[RPBE] In diffusion in the Ir bulk (remark: the same calculation in r2SCAN missed its lab check): energy of In in the substitutional position above its ground-state configuration there = 0.00 eV, relative energy of the substitutional In–vacancy pair on Ir sites, referenced to the most stable In state there = 1.21 eV